DFT results

With MS2, we obtain for a sheet of VSe2 a work function of 5.16 eV.
Calculations on an ultrathin sheet of ReMoSe₄ (uniaxially strained by +2.25% along a shortest lattice vector, transverse dimensions unchanged) with optB88-vdW yield a work function of 4.52 eV.
With DFT-PBE, we obtain for a sheet of NbW2S6 (+1% biaxial strain in its plane) a work function of 5.79 eV.
Calculations on an ultrathin sheet of CaGeSe₃ with PBEsol+D3(BJ) (remark: doubtful) yield a work function of 6.66 eV.